Calculations on a substitutional iron impurity at the gallium site neighboring a substitutional tin impurity at the gallium site in gallium nitride (charge +1, spin 5/2, about Cs symmetry, nucleus: Ga with 4 N at 1.94 to 1.95 Å, 3.17 Å from the atom with the most spin, mean of 2 alike) with r²SCAN on HSE06 geometries (remark: the isotropic part lacks core polarization; in a test radical the isotropic part was over 25% off the all-electron value) yield a ⁶⁹Ga isotropic hyperfine coupling of 6.44 MHz and a dipolar hyperfine coupling T(⁶⁹Ga) (A∥ = A_iso + 2T) of 1.04 MHz.